Calculated properties

non-crystalline Si₃N₄ with 4.3 surface NH₂ and 4.3 surface NH per square nanometer, reaction N-H* + HfCl4 → N-HfCl3* + HCl at a full inhibitor layer of HCOOH (bound by HCOOH + NH2* → CHO2* + NH3; 4.3 per nm²), cell footprint 1.16 nm², gas pressure set to 10 Pa / transition-state theory on ωB97M-V//r2SCAN+rVV10 (remark: not checked against measurements; its edge-sharing tetrahedra may be unusually reactive; one patch of a glass that a learned potential made; the slab has a lower form; with estimated vibrations) / Arrhenius E_a of the reaction from the adsorbed state at 250 °C 2.00 eV / common logarithm of the forward reaction rate coefficient (per second, from the adsorbed state) at 250 °C -6.1 / log10 of the reactive sticking coefficient at 250 °C -6.1
an O vacancy in amorphous In-Ga oxide (In:Ga = 1:5), 180-atom sample no. 4 / HISS + transition-state theory with r2SCAN prefactors (remark: a learned potential made the glass; not checked against measurements; corrected for the glass's own relaxation) / log10 of the defect diffusion coefficient in cm²/s for charge state +2 at 100 °C -20.0 / log10 of the defect diffusion coefficient in cm²/s for charge state +2 at 200 °C -15.9 / log10 of the defect diffusion coefficient in cm²/s for charge state +2 at 300 °C -13.3 / log10 of the defect diffusion coefficient in cm²/s for charge state +2 at 400 °C -11.4
TaCp adsorbed on Al-terminated Al3Ta(110) / optB88-vdW//rev-vdW-DF2 (remark: the same calculation in rev-vdW-DF2 missed its lab check) / E_f [reference phases: Ta(s), CH₄(g), H₂(g)] 4.97 eV
Ge1 Si3 (space group P4̄m2), Na in an interstitial position, ordered alloy / r2SCAN with HSE06 band edges + a hydrogenic model with r2SCAN's band mass (remark: a lower state may be missing; this method missed its lab check) / (+/0) CTL above the VBM 0.90 eV / (+/0) CTL below the CBM 0.03 eV